DFT results

We ran PET-OMat-S (machine-learned potential) on rhombohedral perovskite potassium metaniobate (+0.75% [1-100] uniaxial strain) (remark: doubtful: the cells may differ in a second way, such as a distortion that only some of them made, so their differences needn't come from the stated change) and found that its strain energy is -0.333 meV atom⁻¹ and its σ (uniaxial, tension positive) is -0.132 GPa.
We ran GGA-PBEsol on ordered BaSe0.25Te0.75 in Cmmm (+1.6% biaxial strain in (001), no Poisson relaxation) and found that its strain energy is 4.876 meV atom⁻¹ and its direction-averaged in-plane stress σip (positive for tension) is 1.173 GPa.
When InAlO3 in R3m (-3.6% biaxial strain in (11-20), no Poisson relaxation) is calculated with SevenNet-0+D3(BJ) (machine-learned potential), the strain energy is 40.94 meV atom⁻¹ and the direction-averaged in-plane stress σip (positive for tension) is -17.85 GPa.
We ran r²SCAN on CsAcTeSe in R3m (+0.5% [11-20] uniaxial strain) and found that its strain energy is 0.128 meV atom⁻¹ and its σ (uniaxial, tension positive) is 0.191 GPa.
When KTlPb2Cl6 in R3 (+3% biaxial strain in (10-10), no Poisson relaxation) is calculated with GGA-PBEsol, the strain energy is 7.935 meV atom⁻¹ and the direction-averaged in-plane stress σip (positive for tension) is 1.189 GPa.
We ran SevenNet-l3i5 (machine-learned potential) on PdMn7 in Fm-3m (under biaxial strain of -2% in the (001) plane) and found that its strain energy is 6.631 meV atom⁻¹ and its direction-averaged in-plane stress σip (positive for tension) is -5.098 GPa.
We ran HSE on Cu2ZnSnSeTe3 in Cm (+1% biaxial strain in the (001) plane) and found that its strain energy is 1.122 meV atom⁻¹ and its direction-averaged in-plane stress σip (positive for tension) is 0.643 GPa.
We ran GGA-PBEsol on Ag2CdSiS4 in Pmn21 (+1.2% shear strain between [010] and [100]) and found that its strain energy is 0.154 meV atom⁻¹ and its shear stress τ is 0.191 GPa.
When Ge5Si in I-4m2 (+1.6% biaxial strain in the (001) plane, other dimensions held) is calculated with GFN1-xTB (tight binding), the strain energy is 5.873 meV atom⁻¹ and the direction-averaged in-plane stress σip (positive for tension) is 2.349 GPa.
When Ag2PbO2 in C2/c (-2.4% biaxial strain in the (010) plane) is calculated with r2SCAN+rVV10, the strain energy is 6.015 meV atom⁻¹ and the direction-averaged in-plane stress σip (positive for tension) is -2.381 GPa.
When ordered LaBr2I0.5Cl0.5 in Amm2 (under +1.2% shear between [010] and [100]) is calculated with MS1, the strain energy is 0.240 meV atom⁻¹ and the shear stress τ is 0.178 GPa.
When VFe4AlSi2 in R-3m (under biaxial strain of -1.5% in the (10-10) plane) is calculated with SevenNet-l3i5 (machine-learned potential), the strain energy is 5.533 meV atom⁻¹ and the direction-averaged in-plane stress σip (positive for tension) is -5.372 GPa.
When GaAl2N3 in P3m1 (-1% [0001] uniaxial strain) is calculated with r²SCAN, the strain energy is 1.476 meV atom⁻¹ and the σ (uniaxial, tension positive) is -4.276 GPa.
When rocksaline MgMoN2 (under +4.5% shear between [0001] and [11-20]) is calculated with vdW-DF, the strain energy is 10.10 meV atom⁻¹ and the shear stress τ is 7.019 GPa.
When columbium (+1.5% [001] uniaxial strain) is calculated with PET-MAD-S 1.6 (machine-learned potential), the strain energy is 0.786 meV atom⁻¹ and the σ (uniaxial, tension positive) is 1.022 GPa.
We ran optB88-vdW on CdI2-type silicon(IV) sulfide (+2.25% [11-20] uniaxial strain) and found that its strain energy is 5.066 meV atom⁻¹ and its σ (uniaxial, tension positive) is 3.726 GPa.